At the HISS level, a (110) film of Ta3Nb4Rh (about 9 Å thick) shows a density of states within about 0.2 eV of the Fermi energy of 0.828 states/eV per atom.

At the r²SCAN level, tetragonal Cu8Pt(001) (I4/mmm) (thickness t = 5.4 Å) (remark: doubtful) shows a density of states within about 0.2 eV of the Fermi energy of 0.323 states/eV per atom.

At the r²SCAN level, the (001) surface of CrRh2 (Cmcm) (10.5 Å film) shows a density of states within about 0.2 eV of the Fermi energy of 1.174 states/eV per atom.

At the r²SCAN level, the (010) surface of Ti6RuCu5 (Cmm2) (13.1 Å film) shows a density of states within about 0.2 eV of the Fermi energy of 0.780 states/eV per atom.

According to TM, tetragonal GaPt3(101) (I4/mcm) (thickness t = 4.5 Å) (remark: doubtful) has a density of states within about 0.2 eV of the Fermi energy of 0.929 states/eV per atom.

According to r²SCAN+rVV10, the (110) surface of V4MoMn5 (P4/mmm) (8.1 Å film) has a density of states within about 0.2 eV of the Fermi energy of 0.792 states/eV per atom.

At the WC level, tetragonal Ni4Pd4Rh(110) (I4/mmm) (thickness t = 11.2 Å) shows a density of states within about 0.2 eV of the Fermi energy of 1.458 states/eV per atom and a largest on-site spin moment of 0.941 μ_B.

According to TM, a (101) slab of MoSi2 (t ≈ 12 Å, outermost Si atoms replaced with As) has a density of states within about 0.2 eV of the Fermi energy of 0.207 states/eV per atom.